bare (111) slab of bixbyite-phase Y₂O₃, surface Y atom (bonded to 5 O, and to O of the adsorbate; 0.8 Å below the adsorbate-free surface's top heavy atom; one of 2 alike) beside reacted EtOH (split into C2H5O (on Y) and H (on O)), adsorbate coverage of 0.52 per nm² by r2SCAN+rVV10 (remark: other products may be lower) => minimum Y–O bond length 2.17 Å, maximum Y–O bond length 2.45 Å, Y(surface)-O(adsorbate) bond distance 2.40 Å